Simulation summary

## dissociation of RuH(PF3)2⁻ into Ru(PF3)2⁻ and H in the gas phase
ωB97M-V//ωB97X-D3(BJ) results
remark: not checked against measurements
reaction energy for dissociation at 0 K: 3.04 eV

## Si3H8 adsorbed at the Ru/Si-terminated (110) face of CsCl-type RuSi
optB88-vdW//rev-vdW-DF2 results
remark: the same calculation in rev-vdW-DF2 missed its lab check; an adsorbate has partly split
binding energy to the surface (negative if bound): -3.48 eV
formation energy ΔEf with respect to gaseous SiH4 and H2: -3.28 eV

## H-terminated Si0.5Ge0.5(001)-(2×1) apart from the reaction site, pseudomorphically strained to Si (−2.0%), reaction Cl* + H* → HCl(g) (recombinative desorption) at neighbouring atoms of two dimers in one row (Si-Cl and Si-H), 2.36 nm² surface cell
HSE06-D3(BJ)//r2SCAN+rVV10 results
remark: r2SCAN+rVV10 missed its lab check on barriers; a lower path may exist; one random arrangement of the alloy; the saddle may be that of another motion
energy barrier: 3.03 eV
reverse reaction barrier relative to the adsorbed product state: 0.11 eV
overall reaction barrier, maximum energy rise from any state to a subsequent state, including product desorption: 3.22 eV

## defect complex of an oxygen vacancy and an added hydrogen atom near the a-SiO2/a-InGaZnO4 heterointerface (model 2), z = 3.4 Å into amorphous InGaZnO4, with z = 0 at interface 2
r2SCAN meta-GGA results
remark: one site in one model; one charge is only metastable; the glass itself may hold the carrier; the passivant doesn't stay bonded at the defect; includes a wider rearrangement of the stack; its depth differs with its charge; the same calculation in HSE06 missed its lab check
thermodynamic transition level ε(+3/+2) relative to the valence band maximum of amorphous InGaZnO4: 1.57 eV

## the gas-phase dissociation MoO2Cl2(py)⁻ → MoO2Cl(py)⁻ + Cl, py: pyridine
ωB97M-V//ωB97X-D3(BJ) results
remark: not checked against measurements; spin-contaminated
reaction energy for dissociation at 0 K: 3.90 eV

## alpha-quartz silicon dioxide, Pt_Si, net magnetization 1 μB (q = +1), 2 μB (q = 0)
HSE06 hybrid DFT results
remark: the spin is unsure; a lower electronic state was found; such barriers missed their lab check, and real ones can be far lower
Marcus activation energy for hole capture by the defect in charge state 0: 0.01 eV

## gas-phase dissociative electron attachment e⁻ + AlMe(OMe)2 → AlMe(OMe)⁻ + OCH3
CCSD(T)//ωB97X-D3(BJ) results
remark: not checked against measurements
reaction threshold energy from thermochemistry at 0 K: 3.84 eV

## pristine (100) surface of TiN, reaction BuCN → C5H8N* + H* (by C-H scission, with the H going to the surface's N; BuCN = pentanenitrile), 1.16 nm² slab cell, gas phase at 10 Pa
transition-state theory on optB88-vdW//r2SCAN+rVV10 results
remark: r2SCAN+rVV10 missed its lab check on sticking probabilities; the product can fall back, so it assumes a further step that takes 1 s; with estimated vibrations
base-10 logarithm of the per-site net rate in s⁻¹ at 150 °C, assuming no competing reactions: -9.8
base-10 logarithm of the per-site net rate in s⁻¹ at 250 °C, assuming no competing reactions: -10.7
base-10 logarithm of the per-site net rate in s⁻¹ at 350 °C, assuming no competing reactions: -11.3
base-10 logarithm of the per-site net rate in s⁻¹ at 450 °C, assuming no competing reactions: -11.7

## wz-Al0.67Sc0.33N with a cation-site B concentration of 16.7%, (0001)-oriented film at +1% biaxial strain, single Al24Sc16B8N48 special quasirandom structure
r2SCAN+rVV10 results
Bader charge of Al (average): 2.49 e
Bader charge of Sc (average): 1.90 e
Bader charge of B (average): 2.25 e
Bader charge of N (average): -2.25 e

## titanium disilicide (TiSi2) in Fddd
r2SCAN meta-GGA results
bulk density of states at the Fermi energy: 0.356 states/(eV atom)

## Zr-substituted anatase TiO2 (1 Zr on Ti sites per 16 formula units), P-4m2 symmetry, under stress-free conditions
r2SCAN+rVV10 results
remark: not checked against measurements
O character of the VBM: 0.97
Ti-projected weight of the conduction band edge: 0.97

## an isolated pair of neutral S and Se atoms, lowest electronic state found, spin-unrestricted
scalar-relativistic r2SCAN results
⟨S²⟩(R = 1.1 Å): 2.01
⟨S²⟩(R = 1.2 Å): 2.01
⟨S²⟩(R = 1.3 Å): 2.01
⟨S²⟩(R = 1.4 Å): 2.01
⟨S²⟩(R = 1.5 Å): 2.01
⟨S²⟩(R = 1.6 Å): 2.01

## corundum-type gallium(III) oxide, W_i
r2SCAN with HSE06 band edges results
remark: a lower state may be missing; an unsure finite-size correction
ZPL energy for hole capture by the +4 charge state: 2.35 eV
dFC (hole capture, initial charge state +4): 1.21 eV
mean energy of the phonons coupled to hole capture by a centre of charge +4: 62 meV
classical activation energy for non-radiative capture of a hole by the defect with charge +4: 0.27 eV
full width at half maximum of the emission band at 300 K for hole capture at charge +4: 0.71 eV

## HexSH adsorbed on bare Ru(0001), coverage 0.99 per nm², reacted: split into C6H13S (on Ru) and H (on Ru), 1 S-H bond opened
vdW-DF2 results
remark: the same calculation in r2SCAN+rVV10 missed its lab check; other products may be lower
reactive adsorption energy relative to the gas-phase molecule (negative = exothermic): -2.30 eV

## gaseous TaCl3(NMe2), name: trichloro(dimethylamido)tantalum
ωB97M-V//ωB97X-D3(BJ) results
contribution of tantalum 5d atomic orbitals to the molecular orbital that loses an electron on vertical ionization: 72 %
contribution of chlorine 3p atomic orbitals to the molecular orbital that loses an electron on vertical ionization: 18 %
share of the vertical-ionization hole orbital not accounted for by the isolated atoms' occupied shells: 5 %
RMS radius of the orbital vacated by vertical ionization: 1.6 Å

## amorphous InGaZnO4 quenched at 3 K/ps, Ga atom (bonded to 4 O; 3.57 Å from the defect) at an O vacancy holding one H (charge -1; as H on metal; the missing O was bonded to 2 In and 1 Zn; nearest metals Zn at 1.4 Å, Ga at 1.5 Å, In at 2.4 Å, Zn at 2.9 Å and Zn at 3.5 Å)
r2SCAN meta-GGA results
remark: such values missed their lab check; a learned potential made the glass; metals trap two of the electrons, and in HSE06 such forms are almost never as stable as charge +1
⁷¹Ga quadrupolar coupling constant C_Q: -28.5 MHz
quadrupolar asymmetry: 0.74

## gas-phase reaction InH2(NEt2) → InH3 + EtN=CHMe
transition-state theory on PBE0-D3(BJ) results
remark: not checked against measurements
log10 k_uni (s⁻¹) in the high-pressure limit at 200 °C: -0.7
log10 k_uni (s⁻¹) in the high-pressure limit at 300 °C: 1.7
log10 k_uni (s⁻¹) in the high-pressure limit at 400 °C: 3.4

## low-k organosilicate glass (SiCOH) with a 2:3 CH3:Si ratio (Si27C18O45H54 supercell), reaction Si-O + HF → Si-F + H-O of one molecule with one Si-O bond, scission of a representative 1.63 Å bond, with 3 O and 1 C around the attacked silicon and 2 Si subtending 148° at the leaving oxygen
PBE0-D3(BJ) on r2SCAN+rVV10 geometries results
remark: barely checked against measurements; the glass is a bond-switching model; probably about 0.2 eV too low, to judge by coupled cluster on molecules; the highest of 2 saddles
relative TS energy ΔETS (w.r.t. the gas-phase reactant and guest-free glass): 1.11 eV
activation energy Ea from the lowest-energy pre-reaction state at the bond: 0.71 eV

## (Y,Ta)-codoped HfO2 in the non-polar Pbcn phase, with Y on 3.12% and Ta on 3.12% of cation sites, relaxed lattice parameters and positions (zero stress), one Hf30YTaO64 SQS, no configurational averaging
r2SCAN+rVV10 results
effective coordination number of O: 2.9
average first-shell bond length of O: 2.079 Å

## H2S on (2×2)-reconstructed GaAs(100) with one H per surface As dimer, non-dissociative adsorption, θ = 0.78 nm⁻²
rev-vdW-DF2//r2SCAN+rVV10 results
remark: not checked against measurements
ΔE_ads (negative means binding): -0.27 eV

## molybdenum (Mo) in Im-3m, under (123)[11-1] shear, all other stress components relaxed
r2SCAN meta-GGA results
linear-elastic shear modulus: 135 GPa

## Na2Tl in C2221, structure optimized with r2SCAN, axes chosen so that b > c > a
r2SCAN + Boltzmann transport with a constant mean free path results
remark: not checked against measurements; its Fermi surface is small, so slight doping could change this greatly
three-axis average of the transverse orbital MR at a field-mean free path product of 100 T nm: 4.9 %
three-axis average of the transverse orbital MR at a field-mean free path product of 1000 T nm: 170 %
orbital Δρ/ρ (B ∥ I, three-axis average, Bℓ = 100 T nm): 1.7 %
orbital Δρ/ρ (B ∥ I, three-axis average, Bℓ = 1000 T nm): 18 %

## an isolated pair of neutral K and Sc atoms, lowest electronic state found, relative to the separate atoms
scalar-relativistic MP2 results
remark: not checked against measurements
potential energy of interaction with the atoms 0.5 Å apart: 877.6 eV
potential energy of interaction with the atoms 0.7 Å apart: 332.5 eV
potential energy of interaction with the atoms 0.8 Å apart: 205.2 eV
potential energy of interaction with the atoms 0.9 Å apart: 129.7 eV
potential energy of interaction with the atoms 1 Å apart: 88.20 eV
potential energy of interaction with the atoms 1.1 Å apart: 63.10 eV

## amorphous SiCN:H with a hydrogen content of 39 at.% (simulation cell Si36N22C28H54), reaction Si-C + HCl → Si-Cl + H-C of one molecule with one Si-C bond, at a typical Si–C linkage of 1.87 Å, target Si bonded to 1 N and 3 C, leaving C to 2 H and 2 Si, with Si–C–X angles of 105°, 113° and 117°
PBE0-D3(BJ) on r2SCAN+rVV10 geometries results
remark: the glass is a bond-switching model; the highest of 2 saddles
computed gamma-point energy gap of the simulation cell at the TS geometry: 4.39 eV

## ordered In0.125Al0.875N in Cm, W_In, alloy with ordered site occupancies
r2SCAN meta-GGA results
Bader charge on W for defect charge state q = +3: 2.55 e
Bader charge on W for defect charge state q = +2: 2.25 e
Bader charge on W for defect charge state q = +1: 1.92 e
Bader charge on W for defect charge state q = 0: 1.48 e
Bader charge on W for defect charge state q = -1: 1.09 e

## Ni2ScAl in Fm-3m, geometry optimized at the r²SCAN level
r2SCAN meta-GGA results
Sharvin conductance per unit area through the (001) plane: 0.704 ×10¹⁵ S/m²
Sharvin conductance per unit area through the (110) plane: 0.839 ×10¹⁵ S/m²
Sharvin conductance per unit area through the (111) plane: 0.924 ×10¹⁵ S/m²

## a-Al2O3 with an OH site density of 7.2 sites/nm², reaction MoCl5 → MoCl4* + Cl* at a full inhibitor layer of dichlorodimethylsilane (bound by SiMe2Cl2 + H* → SiC2H6Cl* + HCl; 3.6 per nm²), less one molecule per cell,, 1.11 nm² supercell
r2SCAN+rVV10 results
remark: not checked against measurements; in the adsorbed product the ligand only bridges to the surface; one patch of a glass that a learned potential made; the slab has a lower form
ΔE, separated reactants → adsorbed products: -0.10 eV

## Cl⁻ + GaFCl⁺ ion-pair channel of gas-phase GaFCl2 under electron impact
B2GP-PLYP-D3(BJ)//ωB97X-D3(BJ) results
remark: not checked against measurements
reaction threshold energy from thermochemistry at 0 K: 9.19 eV

## orthorhombic antipolar HfO2 (space group No. 61, Pbca) containing tellurium on 6.25% of its cation sites, relaxed lattice parameters and positions (zero stress), one Hf30Te2O64 SQS, no configurational averaging
DFT-LDA results
remark: not checked against measurements
min(apc, bpc, cpc): 4.967 Å
intermediate-length cell edge in the pseudocubic setting: 5.022 Å
max(apc, bpc, cpc): 5.191 Å

## bixbyite indium(III) oxide, (Ge_In–N_O) defect complex, charge 0, on the In site with 6 O at 2.18 Å, atom: N with 1 Ge at 1.92 Å and 3 In at 2.15 to 2.20 Å, part of the defect
r2SCAN meta-GGA results
QTAIM atomic charge of N in the ground state: -1.51 e

## niobium metal (Nb) in Im-3m, S_Nb
RPBE results
remark: not checked against measurements
site energy of S relative to its most favourable site, E_f − E_f,min: 0.42 eV

## the gas-phase protolysis Rh(cod)Cp + N2H4 → Rh(NH2NH)(cod) + CpH, cod: 1,5-cyclooctadiene
ωB97X-D3(BJ) results
d(Rh-C) for the reacting bond of reactant 1: 2.22 Å
Mayer's bond order for the reacting rhodium-carbon bond in the first-listed reactant: 1.81
Hirshfeld stockholder charge of the first reactant's rhodium atom: 0.35 e
bond distance d(H–N) (reactant 2, reacting bond): 1.02 Å
Mayer bond order of the reacting H-N bond in the second reactant: 0.99